formula & space group & case & method & remark & result \\
\hline
Mo(OH)Cl4* → MoOCl4* + H* on the Si-terminated Mo3Si(110) surface & - & - & r²SCAN+rVV10//rev-vdW-DF2 & this method puts whole depositions too far uphill & reaction energy (each species adsorbed separately) 0.21 eV \\
(0001) facet of a graphite crystal & - & one impact of a neutral 42 eV Ar atom, incidence: normal, impact parameters: 0.70 Å and 0.72 Å (two first-layer C atoms), slab temperature: 0 K, depth origin: topmost host atom, positive downward & r²SCAN molecular dynamics & one trajectory, not a mean & kinetic energy of the slab (at 0.9 fs) 0.00 eV; kinetic energy of the slab (at 5.5 fs) 0.00 eV; kinetic energy of the slab (at 10.1 fs) 0.07 eV; kinetic energy of the slab (at 15.1 fs) 1.54 eV; kinetic energy of the slab (at 18.7 fs) 6.08 eV; kinetic energy of the slab (at 23.3 fs) 13.98 eV \\
hydroxylated monoclinic ZrO2(-111), with 4.5 bridging OH per nm² & - & reaction O-H* + Hf(NMe2)4 → O-Hf(NMe2)3* + HNMe2 (Hf(NMe2)4 = tetrakis(dimethylamido)hafnium) at a full inhibitor layer of butanal (bound by butanal + H* → C4H9O*; 3.0 per nm²), 1.33 nm² cell & ωB97M-V//r²SCAN+rVV10 & not checked against measurements; an unconfirmed saddle & transition-state energy (relative to the separated reactants) 0.19 eV; activation barrier (from the adsorbed state) 1.10 eV; shift of the transition-state energy by the inhibitor (inhibited less uninhibited surface, each at its best site) 2.82 eV \\
an isolated pair of neutral Pt and Au atoms & - & lowest electronic state found, relative to the separate atoms & scalar-relativistic ωB97M-V & not checked against measurements; lacks spin-orbit coupling, which matters here & interaction energy (2 Å apart) 1.137 eV; interaction energy (2.2 Å apart) -1.368 eV; interaction energy (2.4 Å apart) -2.123 eV \\
Ti-site-substituted SrTiO3 in the perovskite structure (1 Hf per 4 f.u.) & - & (110) epilayer with +2% biaxial strain, sp. gr. P1 & HSE06 on r²SCAN+rVV10 geometries & not checked against measurements; for one orientation of the dopants & calculated band gap 3.91 eV \\
amorphous silicon oxycarbide with 9% C and no H (modelled as Si42C10O64) & - & reaction Si-O + H2O → Si-OH + H-O of one molecule with one Si-O bond, at one 1.61 Å bond picked as typical, with the attacked Si bonded to 4 O, and the leaving O to 2 Si at an angle of 129° to the bond & r²SCAN on r²SCAN+rVV10 geometries & the same calculation in r2SCAN+rVV10 missed its lab check on reaction energies; the glass is a bond-switching model; the attacked bond doesn't fully break & reaction energy (from the free gas and the empty glass, negative if favourable) 0.51 eV \\
layered hexagonal (held flat) Al0.67Sc0.33N with Zn on 4.17% of the cation sites and Ti on 4.17% of the cation sites & - & stress-free, one quasi-random Al28Sc16Ti2Zn2N48 cell & r²SCAN+rVV10 & - & volume per cation site 22.06 Å³; c/a ratio 1.250 \\
Al6Re & Cmcm, no. 63 & Re_Al, 8-fold Wyckoff position with site symmetry 2.. & PBEsol + dilute-defect thermodynamics & not checked against measurements & effective (Arrhenius) formation energy at 300 °C (stoichiometric crystal) 2.29 eV; effective (Arrhenius) formation energy at 300 °C (0.2 at.% excess Al) 3.55 eV; effective (Arrhenius) formation energy at 300 °C (0.2 at.% excess Re) 0.48 eV \\
amorphous In-Zn mixed oxide with a molar In-to-Zn ratio of 1:3 & - & O atom (bonded to 5 Zn; to 4 Zn without the defect; 2.84 Å from the defect) at interstitial H (charge -1; as H on metal; nearest metals Zn at 1.7 Å, Zn at 1.7 Å, Zn at 2.6 Å, Zn at 2.6 Å and Zn at 2.7 Å) & r2SCAN meta-GGA & such values missed their lab check; a learned potential made the glass; usually not the lowest form at this charge; the sign means little, as η is near 1 & quadrupole coupling C_Q of ¹⁷O 1.88 MHz; field-gradient asymmetry η 0.90 \\
amorphous TiO2 with 4.1 OH per nm² & - & reaction [C6H6N]* + Ru(tmm)(CO)3 → [C6H6N]Ru(tmm)(CO)2* + CO (Ru(tmm)(CO)3 = tricarbonyl(trimethylenemethane)ruthenium) at a full inhibitor layer of aniline (bound by aniline + OH* → C6H6N* + H2O; 2.7 per nm²), less one molecule per cell,, 1.46 nm² cell, gas at 10 Pa & transition-state theory on optB88-vdW//r²SCAN+rVV10 & not checked against measurements; from a constrained structure, not a true saddle; one patch of a glass that a learned potential made; with estimated vibrations & log10 of the rate constant of the reaction from the adsorbed state in s⁻¹ (250 °C) -4.7 \\
product complex (PC) of NH3(g) + SiF(OSiH3)3(g) → HF(g) + Si(NH2)(OSiH3)3(g) & - & singlet; second reactant: a molecular model of a fluoride; surface modeled: silica & ωB97M-V//ωB97X-D3(BJ) & not checked against measurements & enthalpy at 298 K relative to the separated reactants 39.7 kJ/mol \\
Si(CH3)(OH) on W(110) & - & - & rev-vdW-DF2 & this method missed its lab check & formation energy (against CH4(g), SiH4(g), H2O(g) and H2(g)) -2.14 eV \\
hexagonal La2O3 & P-3m1 & vacancy of La, charge -2, spin 1/2, about Cs symmetry, nucleus: La with 7 O at 2.33 to 2.78 Å, 2.78 Å from the atom with the most spin & DD-PBE0 on HSE06 geometries & this charge is never the stable one; the state is in doubt; the isotropic part lacks core polarization & isotropic ¹³⁹La hyperfine coupling a -1.05 MHz; axial ¹³⁹La hyperfine coupling b (A∥ = a + 2b) 4.61 MHz \\
clean Ru(0001) & - & reaction HfCp(NMe2)3 → Hf(C5H5)(NMe2)2* + NMe2* (HfCp(NMe2)3 = (cyclopentadienyl)tris(dimethylamido)hafnium) at a full inhibitor layer of butanethiol (bound by BuSH → C4H9S* + ½ H2; 5.7 per nm²), cell footprint 1.57 nm², gas pressure set to 10 Pa & transition-state theory on r²SCAN+rVV10 & not checked against measurements; a surface atom is drawn up, over an unknown barrier; from a constrained structure, not a true saddle; the final products' energy is unknown; the inhibitors move aside, over an unknown barrier; with estimated vibrations & log10 of the net rate per site in s⁻¹, ignoring competing reactions (150 °C) -95.2; log10 of the net rate per site in s⁻¹, ignoring competing reactions (250 °C) -78.3; log10 of the net rate per site in s⁻¹, ignoring competing reactions (350 °C) -66.8 \\
RhAl & Pm-3m, no. 221 & freestanding [111]-oriented nanowire, 1.33 nm in diameter,, 54 atoms/cell, cell formula Al27Rh27 & r2SCAN meta-GGA & not checked against measurements & excess energy over the bulk crystal (0 K) 0.574 eV/atom; excess energy per nominal surface area (0 K) 2.31 J/m² \\
missing oxygen atom in amorphous In-Zn oxide with an In-to-Zn atomic ratio of 1:5 & - & sample #4, 150 atoms & HSE06 + transition-state theory with r²SCAN prefactors & a learned potential made the glass; not checked against measurements; the highest saddle's energy is only estimated & activation energy of the defect's diffusivity (charge +2, 100 to 400 °C) 1.21 eV; log10 of the diffusivity's Arrhenius prefactor in cm²/s (charge +2, 100 to 400 °C) -0.9 \\